Calculated properties

HSE06 gives a defect pair of substitutional Ga and substitutional Al in diamond cubic silicon (charge -1, spin 1/2, about C3v symmetry, nucleus: Si with 3 Si at 2.34 to 2.36 Å and 1 Ga at 2.37 Å, 2.37 Å from the atom with the most spin, mean of 3 alike) (remark: the isotropic part lacks core polarization) a ²⁹Si Fermi contact term of -4.26 MHz and a ²⁹Si anisotropic hyperfine parameter b (with A∥ = a + 2b) of -2.94 MHz.